DFT results

When HfZrN2 (space group P-6m2) is calculated with GGA-PBEsol, the a-axis length is 3.144 Å, the lattice parameter c is 5.414 Å, the crystallographic density D_x is 10.67 g cm⁻³ and the mean distance to the closest neighbouring atom is 2.261 Å.

We ran r²SCAN on orthorhombic perovskite CaVO3 and found that its maximum spin magnetic moment on a single atom is 0.940 μ_B.

We ran SevenNet-l3i5 (machine-learned potential) on ScInGa2Se6 (space group P-3m1) and found that its frequency of the lowest Γ-point optical mode (negative values denote imaginary frequencies) is 11.98 cm^-1.

When Th2Al (space group I4/mcm) is calculated with r2SCAN+SOC, the V/N is 28.2 Å³ per atom.